rutile TiO2 with 1 Ti replaced by Be and 1 oxygen vacancy in a supercell of 16 formula units, lowest in energy of the arrangements tried, cell shape and volume relaxed, space group P1 by r2SCAN+rVV10 (remark: not checked against measurements; the rutile cell is partly reconstructed; the rutile cell can't hold a distortion that may lower it) → relative contribution of O orbitals to the VB edge 0.97, Ti contribution to the conduction band minimum 0.95, O contribution to the conduction band minimum 0.05
rutile-type TiO2–GeO2 superlattice with (110) interfaces, 2 and 1 cation planes in turn, stress-free, space group Cmmm by r2SCAN+rVV10 (remark: not checked against measurements) → relative contribution of O orbitals to the VB edge 0.99, Ti contribution to the conduction band minimum 0.83, Ge contribution to the conduction band minimum 0.09, O contribution to the conduction band minimum 0.08
rutile polymorph of TiO2, P21/c film, (101) orientation, epitaxially clamped to IrO2 by r2SCAN+rVV10 (remark: not checked against measurements) → relative contribution of O orbitals to the VB edge 0.97, Ti contribution to the conduction band minimum 0.96
SrHfO3 (perovskite, 8 f.u. cell, 1 Nb in place of Hf, 1 N in place of O), lowest in energy of the arrangements tried, cell shape and volume relaxed, space group P1 by r2SCAN+rVV10 (remark: not checked against measurements) → relative contribution of O orbitals to the VB edge 0.47, relative contribution of N orbitals to the VB edge 0.37, relative contribution of Nb orbitals to the VB edge 0.10, relative contribution of Hf orbitals to the VB edge 0.05, Nb contribution to the conduction band minimum 0.58, Hf contribution to the conduction band minimum 0.27
Al/Sb co-substituted rutile TiO2 (4 Al and 4 Sb per 8 f.u., each replacing one Ti), energetically most favorable arrangement found, stress-free cell (P-421m) by r2SCAN+rVV10 (remark: not checked against measurements) → relative contribution of O orbitals to the VB edge 0.99, O contribution to the conduction band minimum 0.50, Sb contribution to the conduction band minimum 0.43, Al contribution to the conduction band minimum 0.07
perovskite SrTiO3 with 1 Ba for Sr in 8 formula units, stress-free, space group R3m by r2SCAN+rVV10 (remark: not checked against measurements) → relative contribution of O orbitals to the VB edge 0.99, Ti contribution to the conduction band minimum 0.93
SrTiO3 (perovskite, 4 f.u. cell, 1 Ga in place of Ti, 1 F in place of O), Pm-symmetry configuration, lowest in energy of those found, stress σ = 0 by r2SCAN+rVV10 (remark: not checked against measurements) → relative contribution of O orbitals to the VB edge 0.98, Ti contribution to the conduction band minimum 0.93
rutile TiO2 with 2 Ti replaced by Y and 1 oxygen vacancy in a supercell of 24 formula units, lowest in energy of the arrangements tried, cell shape and volume relaxed, space group P1 by r2SCAN+rVV10 (remark: not checked against measurements; the rutile cell can't hold a distortion that may lower it) → relative contribution of O orbitals to the VB edge 0.98, Ti contribution to the conduction band minimum 0.93, O contribution to the conduction band minimum 0.07
rock-salt MgO with 2 Be for Mg in 16 formula units, one quasi-random cell, (001) film at -1% biaxial strain, space group P1 by r2SCAN+rVV10 (remark: not checked against measurements) → relative contribution of O orbitals to the VB edge 0.97, O contribution to the conduction band minimum 0.50, Mg contribution to the conduction band minimum 0.39, Be contribution to the conduction band minimum 0.11
CaTiO3 crystallized in a perovskite lattice, (111) film clamped to the lattice of SrRuO3, space group Pc by r2SCAN+rVV10 (remark: not checked against measurements) → relative contribution of O orbitals to the VB edge 0.95, Ti contribution to the conduction band minimum 0.92, O contribution to the conduction band minimum 0.06
TiO2 in the anatase structure with Ti-site substitution of 1 Te per 8 f.u., stress-free, space group Cm by r2SCAN+rVV10 (remark: not checked against measurements) → relative contribution of O orbitals to the VB edge 0.64, relative contribution of Te orbitals to the VB edge 0.22, relative contribution of Ti orbitals to the VB edge 0.13, Ti contribution to the conduction band minimum 0.98
SrTiO3 perovskite with 2 Y on Sr sites and 1 strontium vacancy per 8 f.u., lowest-energy ordering found, stress-free Pmm2 structure by r2SCAN+rVV10 (remark: not checked against measurements) → relative contribution of O orbitals to the VB edge 0.97, Ti contribution to the conduction band minimum 0.95
perovskite SrTiO3 with 4 Ca for Sr in 8 formula units, one quasi-random cell, (110) film at +2% biaxial strain, space group P1 by r2SCAN+rVV10 (remark: not checked against measurements; for one orientation of the dopants) → relative contribution of O orbitals to the VB edge 0.98, Ti contribution to the conduction band minimum 0.92, O contribution to the conduction band minimum 0.05
12-formula-unit anatase TiO2 cell containing 1 Mg_Ti and 1 oxygen vacancy (V_O), lowest in energy of the arrangements tried, cell shape and volume relaxed, space group P1 by r2SCAN+rVV10 (remark: not checked against measurements) → relative contribution of O orbitals to the VB edge 0.97, Ti contribution to the conduction band minimum 0.94, O contribution to the conduction band minimum 0.06
rutile-type TiO2–SnO2 superlattice with (001) interfaces, 3 and 3 cation planes in turn, stress-free, space group Amm2 by r2SCAN+rVV10 (remark: not checked against measurements) → relative contribution of O orbitals to the VB edge 0.99, Ti contribution to the conduction band minimum 0.88, O contribution to the conduction band minimum 0.06, Sn contribution to the conduction band minimum 0.06
rutile polymorph of TiO2, (100) film strained 25% of the way to the lattice of RhO2, space group Pnnm by r2SCAN+rVV10 (remark: not checked against measurements) → relative contribution of O orbitals to the VB edge 0.98, Ti contribution to the conduction band minimum 0.97